Crystal	Case	Theory	Result
Cu(C4H5NO4)(H2O)⁻ (aq)	T-shaped, singlet, ligand bound by 1 amine N and 1 carboxyl O; ligand, in any protonation state: L-aspartate	ωB97M-V/SMD//B3LYP-D4 with no outer waters	WBI of the Cu–N bond to the ligand's amino group 0.25; Cu–ligand Wiberg bond order (carboxyl O donor) 0.07; Cu–OH2 Wiberg bond index 0.17
aqueous [Cu(NH2OH)(OH)(H2O)3]⁺ ion	square pyramidal, doublet, ligand bound by 1 amine N, protonated at O on N; ligand, in any protonation state: hydroxylamine	ωB97M-V/SMD//B3LYP-D4 with no outer waters	WBI of the Cu–N bond to the ligand's amino group 0.25; Wiberg bond order of the Cu–hydroxide bond 0.32; min. Cu–O(aqua) Wiberg bond order (WBO) 0.07; Cu–H₂O Wiberg bond order (highest value) 0.16